Calculated properties

a search for hops corrected in HSE06 (with a learned potential, which alone relaxed some or all structures) gives Sr$_3$IrO$_6$ (space group R$\bar{3}$c, rhombohedral) (ion: Cu, by: interstitial, charge: 2, directions: 1) (remark: here with no correction for the supercell's size) a migration barrier for interstitial Cu²⁺ along the easiest path, by HSE06 of 3.60 eV.